Simulation summary

amorphous WO₃ with an OH density of 4.1 nm⁻², as a model of native W oxide, reaction O-H* + Ru(EtCp)2 → O-Ru(EtCp)* + EtCpH (Ru(EtCp)2 = bis(ethylcyclopentadienyl)ruthenium) at a full inhibitor layer of bis(dimethylamino)dimethylsilane (bound by SiMe2(NMe2)2 + 2 H* → SiC4H13N* + C2H7N; 2.0 per nm²), less one molecule per cell,, at a gas pressure of 10 Pa, in a 1.46 nm² simulation cell / transition-state theory on HSE06-D3(BJ)//r2SCAN+rVV10 (remark: not checked against measurements; from a constrained structure, not a true saddle; one patch of a glass that a learned potential made; with estimated vibrations) / Arrhenius activation energy of the reaction from the adsorbed state (250 °C): 2.08 eV / log10 of the rate constant of the reaction from the adsorbed state in s⁻¹ (250 °C): -6.9 / log10 of the reverse rate constant in s⁻¹ (250 °C): 12.8 / log10 of the reaction probability per collision (250 °C): -14.8
clean W(110) surface, reaction Hf(NMe2)4 → C8H23HfN4* + H* (by C-H scission; Hf(NMe2)4 = tetrakis(dimethylamido)hafnium) at a full inhibitor layer of acetylacetone (enol) (bound by Hacac → C5H7O2* + ½ H2; 2.7 per nm²), less one molecule per cell,, at a gas pressure of 10 Pa, in a 1.48 nm² simulation cell / transition-state theory on r2SCAN+rVV10 (remark: not checked against measurements; with estimated vibrations) / Arrhenius activation energy of the reaction from the adsorbed state (250 °C): 0.21 eV / log10 of the prefactor of the reaction from the adsorbed state in s⁻¹ (250 °C): 8.5 / log10 of the rate constant of the reaction from the adsorbed state in s⁻¹ (250 °C): 6.5 / log10 of the reverse rate constant in s⁻¹ (250 °C): 3.4 / log10 of the reaction probability per collision (250 °C): -4.8
Cu₂O(100) with 5.6 bridging OH per 100 Å² (model for the native oxide on copper), reaction O-H* + Ru(acac)2(CO)2 → O-Ru(acac)(CO)2* + Hacac (Ru(acac)2(CO)2 = bis(acetylacetonato)dicarbonylruthenium), at a gas pressure of 10 Pa, in a 1.43 nm² simulation cell / transition-state theory on rev-vdW-DF2//r2SCAN+rVV10 (remark: this method missed its lab check on sticking probabilities; a higher saddle may lie on the way; an unconfirmed saddle; from a constrained structure, not a true saddle) / Arrhenius activation energy of the reaction from the adsorbed state (250 °C): 1.21 eV / log10 of the rate constant of the reaction from the adsorbed state in s⁻¹ (250 °C): -0.1 / log10 of the reverse rate constant in s⁻¹ (250 °C): 4.0 / log10 of the reaction probability per collision (250 °C): -12.1
a-Si₃N₄ with 4.3 NH₂/nm² and 4.3 NH/nm², reaction N-H* + MoO2Cl2 → N-MoO2Cl* + HCl at a full inhibitor layer of CF3C2H4SH (bound by CF3C2H4SH + NH2* → C3H4SF3* + NH3; 3.4 per nm²), less one molecule per cell,, at a gas pressure of 10 Pa, in a 1.16 nm² simulation cell / transition-state theory on HSE06-D3(BJ)//r2SCAN+rVV10 (remark: not checked against measurements; a lower path may exist; its edge-sharing tetrahedra may be unusually reactive; one patch of a glass that a learned potential made; the reference layer relaxed to a lower form; the slab has a lower form; with estimated vibrations) / Arrhenius activation energy of the reaction from the adsorbed state (400 °C): 0.92 eV / log10 of the rate constant of the reaction from the adsorbed state in s⁻¹ (400 °C): 6.4 / log10 of the reverse rate constant in s⁻¹ (400 °C): 11.4 / log10 of the reaction probability per collision (400 °C): -5.0
amorphous SiO₂ surface bearing 4.1 OH groups per nm², reaction [C5H13O2Si]* + Ru(PhEt)(Et-chd) → [C5H13O2Si]Ru(PhEt)* + Et-chd (Ru(PhEt)(Et-chd) = (1-ethyl-1,4-cyclohexadiene)(ethylbenzene)ruthenium) at a full inhibitor layer of trimethoxy(propyl)silane (bound by Si(nPr)(OMe)3 + H* → SiC5H13O2* + CH4O; 2.8 per nm²), at a gas pressure of 10 Pa, in a 1.45 nm² simulation cell / transition-state theory on HSE06-D3(BJ)//r2SCAN+rVV10 (remark: not checked against measurements; crowded by its periodic images; from a constrained structure, not a true saddle; one patch of a glass that a learned potential made; the constraint may raise the top; the slab has a lower form; the true top may be higher; with estimated vibrations) / Arrhenius activation energy of the reaction from the adsorbed state (250 °C): 3.09 eV / log10 of the rate constant of the reaction from the adsorbed state in s⁻¹ (250 °C): -16.8
clean Ru(0001) surface, reaction APTES → C9H22NO3Si* + H* (by C-H scission; APTES = (3-aminopropyl)triethoxysilane), at a gas pressure of 10 Pa, in a 1.01 nm² simulation cell / transition-state theory on optB88-vdW//r2SCAN+rVV10 (remark: r2SCAN+rVV10 missed its lab check on sticking probabilities; crowded by its periodic images; with estimated vibrations) / Arrhenius activation energy of the reaction from the adsorbed state (250 °C): 0.48 eV / log10 of the rate constant of the reaction from the adsorbed state in s⁻¹ (250 °C): 8.0 / log10 of the reverse rate constant in s⁻¹ (250 °C): 2.8 / log10 of the reaction probability per collision (250 °C): 0.0
amorphous Al₂O₃ surface bearing 7.2 OH groups per nm², reaction [C6H6N]* + W(CO)6 → [C6H6N]W(CO)5* + CO at a full inhibitor layer of aniline (bound by aniline + OH* → C6H6N* + H2O; 4.5 per nm²), at a gas pressure of 10 Pa, in a 1.11 nm² simulation cell / transition-state theory on rev-vdW-DF2//r2SCAN+rVV10 (remark: not checked against measurements; a structure isn't fully relaxed; from a constrained structure, not a true saddle; one patch of a glass that a learned potential made; the slab has a lower form; with estimated vibrations) / Arrhenius activation energy of the reaction from the adsorbed state (250 °C): 5.04 eV / log10 of the rate constant of the reaction from the adsorbed state in s⁻¹ (250 °C): -36.4 / log10 of the reaction probability per collision (250 °C): -51.1
amorphous TiO2 with 4.1 OH per nm², reaction C4H12NOSi* + H2 → C4H13NOSi + H* at a full inhibitor layer of bis(dimethylamino)dimethylsilane (bound by SiMe2(NMe2)2 + H* → SiC4H12N* + C2H7N; 2.0 per nm²), 1.46 nm² cell, gas at 10 Pa / transition-state theory on r2SCAN+rVV10 (remark: this method missed its lab check on layers' densities and losses; one patch of a glass that a learned potential made) / Arrhenius activation energy of the reaction from the adsorbed state (250 °C): 1.68 eV / log10 of the prefactor of the reaction from the adsorbed state in s⁻¹ (250 °C): 11.5 / log10 of the rate constant of the reaction from the adsorbed state in s⁻¹ (250 °C): -4.7 / log10 of the reverse rate constant in s⁻¹ (250 °C): 12.0 / Arrhenius activation energy of desorption of the gaseous product (250 °C): 0.93 eV / log10 of the prefactor of desorption of the gaseous product in s⁻¹ (250 °C): 18.7
amorphous HfO₂ surface bearing 6.7 OH groups per nm², reaction HfCl4 → HfCl3* + Cl* at a full inhibitor layer of trimethoxy(propyl)silane (bound by Si(nPr)(OMe)3 + H* → SiC5H13O2* + CH4O; 2.5 per nm²), at a gas pressure of 10 Pa, in a 1.19 nm² simulation cell / transition-state theory on optB88-vdW//r2SCAN+rVV10 (remark: not checked against measurements; from a constrained structure, not a true saddle; one patch of a glass that a learned potential made; the top may be a constrained point on the way into the layer; with estimated vibrations) / Arrhenius activation energy of the reaction from the adsorbed state (250 °C): 0.71 eV / log10 of the rate constant of the reaction from the adsorbed state in s⁻¹ (250 °C): 6.6 / log10 of the forward rate per site in s⁻¹, ignoring the reverse reaction (250 °C): 3.5
clean Cu(111) surface, reaction RuCp2 → C10H9Ru* + H* (by C-H scission; RuCp2 = bis(cyclopentadienyl)ruthenium) at a full inhibitor layer of butylphosphonic acid (bound by BuPO3H2 → PC4H10O3* + ½ H2; 5.4 per nm²), less one molecule per cell,, at a gas pressure of 10 Pa, in a 1.48 nm² simulation cell / transition-state theory on rev-vdW-DF2//r2SCAN+rVV10 (remark: not checked against measurements; a higher saddle may lie on the way; an unconfirmed saddle; the inhibitors move aside, over an unknown barrier; the reference layer relaxed to a lower form; with estimated vibrations) / Arrhenius activation energy of the reaction from the adsorbed state (250 °C): 3.84 eV / log10 of the rate constant of the reaction from the adsorbed state in s⁻¹ (250 °C): -24.3 / log10 of the reverse rate constant in s⁻¹ (250 °C): 8.4 / log10 of the reaction probability per collision (250 °C): -37.6
amorphous Ta₂O₅ surface bearing 4.7 OH groups per nm², reaction O-H* + RuCpEt(CO)2 → O-Ru(C5H5)(CO)2* + C2H6 (RuCpEt(CO)2 = dicarbonyl(cyclopentadienyl)(ethyl)ruthenium), at a gas pressure of 10 Pa, in a 1.27 nm² simulation cell / transition-state theory on optB88-vdW//r2SCAN+rVV10 (remark: r2SCAN+rVV10 missed its lab check on sticking probabilities; one patch of a glass that a learned potential made; the slab has a lower form) / Arrhenius activation energy of the reaction from the adsorbed state (250 °C): 0.98 eV / log10 of the rate constant of the reaction from the adsorbed state in s⁻¹ (250 °C): 3.1 / log10 of the reverse rate constant in s⁻¹ (250 °C): -2.5 / log10 of the reaction probability per collision (250 °C): -3.7
bare TiN(100) slab, reaction [CH3O]* + Ru(tmm)(CO)3 → [CH3O]Ru(tmm)(CO)2* + CO (Ru(tmm)(CO)3 = tricarbonyl(trimethylenemethane)ruthenium) at a full inhibitor layer of trimethoxy(propyl)silane (bound by Si(nPr)(OMe)3 → SiC5H13O2* + CH3O*; 1.7 per nm²), less one molecule per cell,, at a gas pressure of 10 Pa, in a 1.78 nm² simulation cell / transition-state theory on rev-vdW-DF2//r2SCAN+rVV10 (remark: not checked against measurements; a spectator ligand has slipped on or left its metal; from a constrained structure, not a true saddle; with estimated vibrations) / Arrhenius activation energy of the reaction from the adsorbed state (250 °C): 1.88 eV / log10 of the rate constant of the reaction from the adsorbed state in s⁻¹ (250 °C): -5.0 / log10 of the reverse rate constant in s⁻¹ (250 °C): 9.6 / log10 of the reaction probability per collision (250 °C): -13.0